DFT results

When magnesium on a lattice site (Mg_C) in cubic C (Fd-3m) (lowest-energy structure taken separately for each charge) is calculated with HSE, the change in defect formation energy at -1.5% volumetric strain under hydrostatic deformation, charge state -1, Fermi level at the VBM is 481 meV, the change in defect formation energy at +1.5% volumetric strain under hydrostatic deformation, charge state -1, Fermi level at the VBM is -474 meV, the ΔEf at -2% biaxial strain in the (001) plane, lowest-energy defect orientation, q = -1, EF = E_VBM is 913 meV, the ΔEf at +2% biaxial strain in the (001) plane, lowest-energy defect orientation, q = -1, EF = E_VBM is -1422 meV, the formation enthalpy change of the defect in charge state -1 with uniaxial loading along [110] to -1% strain, preferred orientation, Fermi energy at the valence-band edge is 177 meV and the formation enthalpy change of the defect in charge state -1 with uniaxial loading along [110] to +1% strain, preferred orientation, Fermi energy at the valence-band edge is -373 meV.

When Pb-substituted Ruddlesden-Popper Sr3Ti2O7 (2 Pb on Sr sites per 2 f.u.) (lowest arrangement found, stress-free, space group P-1, the ideal Ruddlesden-Popper cell's axes a ≤ b, single domain at 0 K and fixed strain) is calculated with GGA-PBEsol (remark: the same calculation in r2SCAN+rVV10 missed its lab check), the mean zero-frequency dielectric permittivity ε(0) is 106, the zero-frequency relative permittivity along a is 192, the b-axis static k value is 59.2 and the c-axis static dielectric constant is 66.2.

When the (5 -1 1) facet of cubic RuAl (Pm-3m) (unreconstructed, vicinal to Al-ended (100), second lowest-energy edge termination in PBEsol at midway chemical potentials, whose least coordinated atom is Al with 4 neighbours, with 1 more Al atom per period than the crystal and its terraces would have) is calculated with RPBE on rescaled PBEsol geometries (remark: not checked against measurements), the work function φ is 3.66 eV.

When an O atom (bonded to 2 Si of the surface) of reacted N2O (split into N2 (on Co) and O (on Si)) on bare CoSi2(111), ending in a Si-Co-Si trilayer (coverage 0.91 per nm²) is calculated with PBEsol ΔSCF on r2SCAN+rVV10 geometries (remark: its lab check passed, but had no case like this; other products may be lower), the O 1s binding energy (referenced to the Fermi level, calibrated to one measured line) is 530.52 eV.